## wurtzite-type CoO(0001) surface with a bridging OH coverage of 5.7 nm⁻² (model of the native oxide of Co), inhibitor layer of butanethiol (bound by BuSH + OH* → C4H9S* + H2O), surface cell area 1.40 nm²
HSE06-D3(BJ)//r2SCAN+rVV10 results
remark: r2SCAN+rVV10 missed its lab check on layers' densities and losses
reaction energy per added molecule (from 4.3 to 5 per nm²): -1.34 eV
reaction energy per added molecule (from 5 to 5.7 per nm²): -0.95 eV

## rupture of the Si–N linkage of Si(NHSiH3)2F-NHSiH3, a molecular model of silicon nitride, by F⁻ together with NH4⁺ in aqueous medium, associative reaction path, 1 M etchant as a preformed complex, 3 added explicit waters
ωB97M-V/SMD//B3LYP-D4 results
remark: this method missed its lab check; ωB97M-V's Si-N barriers are far below those from measured etch rates
gas-phase electronic part of the Gibbs energy barrier at 25 °C: -58.5 kJ/mol
continuum solvation part of the Gibbs energy barrier at 25 °C: 32.8 kJ/mol
zero-point part of the Gibbs energy barrier at 25 °C: 9.9 kJ/mol
thermal enthalpy part of the Gibbs energy barrier at 25 °C: -1.5 kJ/mol
entropic (-TΔS) part of the Gibbs energy barrier at 25 °C: 60.0 kJ/mol

## a shorted capacitor of wurtzite Al0.67Sc0.33N (0001) between Al(111) electrodes, 10 cation planes thick, ordered alloy with zigzag chains of the rarer cation, fcc Al strained to fit the film, abrupt single-domain model
r2SCAN+rVV10 results
remark: not checked against measurements
mean out-of-plane polar cation-anion offset in the bulk: 0.50 Å

## bare Ru(0001) slab, reaction Ru(tmm)(CO)3 → C7H5O3Ru* + H* (by C-H scission; Ru(tmm)(CO)3 = tricarbonyl(trimethylenemethane)ruthenium) at a full inhibitor layer of pivalic acid (bound by tBuCOOH → C5H9O2* + ½ H2; 3.8 per nm²), less one molecule per cell,, cell footprint 1.57 nm², gas pressure set to 10 Pa
transition-state theory on rev-vdW-DF2//r2SCAN+rVV10 results
remark: not checked against measurements; from a constrained structure, not a true saddle; the inhibitors move aside, over an unknown barrier; the top may be a constrained point on the way into the layer; with estimated vibrations
Arrhenius activation energy of the reaction from the adsorbed state (250 °C): 0.64 eV
log10 of the rate constant of the reaction from the adsorbed state in s⁻¹ (250 °C): 5.9
log10 of the reverse rate constant in s⁻¹ (250 °C): 4.3
log10 of the reaction probability per collision (250 °C): -8.6

## B2 adsorbed on Co/Si-terminated CoSi(100)
rev-vdW-DF2 results
remark: the surface itself rearranges
shortest bond from adsorbate B to surface Co: 1.95 Å
shortest bond from adsorbate B to surface Si: 1.98 Å
B-B bond length within the adsorbate: 1.63 Å

## aqueous-phase deprotonation step [Sb(C6H4O2)(OH)(H2O)] → [Sb(C6H4O2)(OH)2]⁻ + H⁺, ligand, in any protonation state: catecholate
ωB97M-V/SMD//B3LYP-D4 with 12 explicit outer waters plus a DLPNO-CCSD(T) correction found without them results
remark: the same calculation in ωB97M-V/SMD missed its lab check; the method's mean absolute error on like measurements is 1.9 log units
pKa at 25 °C: 6.9

## Mo3CoB3 in Cmcm, r2SCAN structure, axes a < b < c
r2SCAN + Boltzmann transport with a constant mean free path results
remark: this method missed its lab check; the bands' parts of the mean Hall coefficient nearly cancel, so unequal scattering could change even its sign
apparent carrier density from the size of the mean Hall coefficient at 295 K: 13.1 ×10²² cm⁻³
Hall mobility at 295 K per nm of mean free path: 0.306 cm²/(V s)

## the gas-phase dissociative electron attachment e⁻ + MgCl(SH) → Mg(SH)⁻ + Cl
r2SCAN-D4//ωB97X-D3(BJ) results
remark: not checked against measurements
thermochemical threshold energy at 0 K: 3.46 eV

## InAs (space group F-43m) doped with 6.6×10²⁰ cm⁻³ Te occupying 3.7% of the As sublattice, ordered neutral dopants, r2SCAN+rVV10 lattice parameters of the pristine host, spin-orbit coupling neglected
LAK on r2SCAN geometries results
remark: not checked against measurements; the sampled k-points may miss some valleys
Fermi level above the conduction band edge (undoped host with as many electrons in jellium): 1.213 eV

## hafnon (HfSiO4), Si vacancy defect (Vac_Si), q = +1, S = 3/2, approximate Cs symmetry
DD-PBE0 on HSE06 geometries results
remark: this charge is never the stable one; a lower, rearranged state exists; the state is in doubt; the ground state is unsure
net spin on all the Hf atoms: -0.03 electrons
net spin on all the O atoms: 3.04 electrons
net spin on all the Si atoms: -0.01 electrons

## the aqueous equilibrium C6H5N3 ⇌ C6H4N3⁻ + H⁺, ligand, in any protonation state: benzotriazole
ωB97M-V/SMD//B3LYP-D4 with no outer waters and a literature proton hydration energy results
remark: this method missed its lab check; the method's mean absolute error on like measurements is 3.0 log units
pKa at 25 °C: 10.9
standard Gibbs energy of reaction at 25 °C: 62.1 kJ/mol

## O vacancy with Mg in place of Hf beside it near the interface of amorphous HfO2 on amorphous InGaZnO4, distance from interface 1 into the amorphous HfO2: 0.0 Å
HISS results
remark: one site in one model; shallow levels aren't counted; includes a wider rearrangement of the stack
stable charge across the gap of amorphous InGaZnO4: 0.00 e